First-principles data

Within r2SCAN+rVV10 on r2SCAN geometries, an interstitial Co atom in amorphous hydrogenated silicon carbonitride, a-SiCN:H, containing 39 at.% H (cell average, taking the minimum-energy configuration from each cell) (remark: not checked against measurements; the glass is a bond-switching model; charge or spin leaves the guest in some cells; inside a band) is found to have a trap level Et − Ev (3+/2+) of -1.20 eV. Substitutional Ir on the Si site (IrSi) in low quartz (silica) was studied in DD-RSH-CAM (remark: spin-orbit coupling matters here, and is left out; less sure for a partly filled d or f shell; the host's gap may be too wide), where its trap level Et − Ev (2−/4−) equals 9.59 eV and its trap depth Ec − Et (2−/4−) equals 1.33 eV. Substitutional B on the Se site (BSe) in zinc-blende ZnSe in F-43m was studied in r2SCAN with HSE06 band edges (remark: the host's gap may be too narrow), where its trap level Et − Ev (+/0) equals 0.63 eV, its trap depth Ec − Et (+/0) equals 1.79 eV, its trap level Et − Ev (0/−) equals 1.09 eV, its trap depth Ec − Et (0/−) equals 1.33 eV, its trap level Et − Ev (−/2−) equals 1.82 eV and its trap depth Ec − Et (−/2−) equals 0.60 eV. In the lab, ZnSe (F-43m) shows a defect level below the conduction band of 25.6 meV (for B, donor). As on Si's site in beta-Si3N4 in P63/m was studied in DD-RSH-CAM (remark: this method missed its lab check), where its trap level Et − Ev (+/−) equals 3.91 eV, its trap depth Ec − Et (+/−) equals 2.97 eV, its trap level Et − Ev (−/3−) equals 5.64 eV and its trap depth Ec − Et (−/3−) equals 1.24 eV. an adatom of Na on free-standing monolayer 2H-MoS2 was studied in r2SCAN+rVV10 + SOC (remark: a shallow level, mostly set by the cell's size; depends on the cell's size; such values missed their lab check), where its trap level Et − Ev (+/0) equals 1.35 eV, its trap depth Ec − Et (+/0) equals 0.38 eV and its (+1/0) transition level referenced to vacuum equals -4.77 eV. Substitutional W on the Al site (WAl) in alpha-aluminum fluoride was studied in DFT-HSE06 (remark: spin-orbit coupling matters here, and is left out; less sure for a partly filled d or f shell; the carriers may be the host's own; a charge may not be stable; the host's gap may be too narrow), where its trap level Et − Ev (3+/2+) equals 1.63 eV and its trap depth Ec − Et (3+/2+) equals 8.91 eV. Within DFT-HSE06, substitutional Pt on the In site (PtIn) in zinc-blende indium arsenide (remark: spin-orbit coupling matters here, and is left out; less sure for a partly filled d or f shell; this method missed its lab check) is found to have a trap level Et − Ev (+/0) of 0.25 eV and a trap depth Ec − Et (+/0) of 0.17 eV. Within r2SCAN with HSE06 band edges, As on O's site in Cu2O in Pn-3m (remark: spin-orbit coupling matters here, and is left out; the carriers probably lie mostly on the host's atoms; this method missed its lab check) is found to have a trap level Et − Ev (0/−) of 1.29 eV and a trap depth Ec − Et (0/−) of 0.75 eV. Within DD-RSH-CAM, interstitial C in GeSi3 in P-4m2 (an ordered alloy) (remark: a lower state may be missing; a charge may not be stable; this method missed its lab check) is found to have a trap level Et − Ev (0/−) of 0.86 eV and a trap depth Ec − Et (0/−) of 0.03 eV. Within DD-r2SCAN, substitutional Se on the O site (SeO) in monoclinic hafnium oxide (lowest formation energy configuration for each q) (remark: not checked against measurements) is found to have a trap level Et − Ev (2+/0) of 2.62 eV, a pressure coefficient of the (+2/0) transition level relative to the valence band maximum of -9 meV/GPa and a pressure coefficient of EC − ε(+2/0) of 17 meV/GPa. Substitutional Ga on the Al site (GaAl) in corundum (alumina) (net spin moment: 1 μB for charge -1, 0 μB for charge -2) was studied in DFT-r2SCAN (remark: one charge is never the lowest (negative U); this method missed its lab check), where its trap level Et − Ev (−/2−) equals 6.45 eV and its trap depth Ec − Et (−/2−) equals 0.70 eV. Within DFT-r2SCAN, interstitial Ru in amorphous TiO2 (cell average, taking the minimum-energy configuration from each cell) (remark: not checked against measurements; a learned potential made the glass) is found to have a trap level Et − Ev (4+/3+) of 1.55 eV and a trap level Et − Ev (3+/2+) of 1.96 eV.